PET-MAD-S 1.6 (machine-learned potential) run on germanium carbide (P-6m2) finished: ΔE relative to R3m = 1310 meV per atom
DFT (LDA) run on scandium tantalate (Cmmm) (remark: doubtful: it includes the strain energy of another functional's geometry) finished: formation energy per atom = -3.54 eV/atom
DFT-PBEsol run on Sr2Cu2ZrSe5 (C2/m), +3% uniaxial strain along [010] finished: E(ε) − E(0) = 5.921 meV per atom, stress along the uniaxial loading direction (positive for tension) = 2.848 GPa
DFT-r2SCAN run on BaSnV2O8 (P-3m1), on the lattice of BaTiV2O8 finished: mean nearest-neighbour (NN) spacing = 1.806 Å, average Sn-site bond length (6 nearest neighbors) = 2.016 Å